Computed values

Within PBEsol, CoCuO$_6$Sr$_2$ (#123) (+2% [100] uniaxial strain) is found to have a c-axis lattice parameter of 7.535 Å, a volumetric mass density of 5.877 g/cm^3, an avg. NN distance r$_{NN}$ of 2.030 Å, a min. Cu–1NN distance of 1.898 Å, a longest Cu–neighbour distance in the first coordination sphere of 1.962 Å and a mean transverse normal strain of -0.600 %.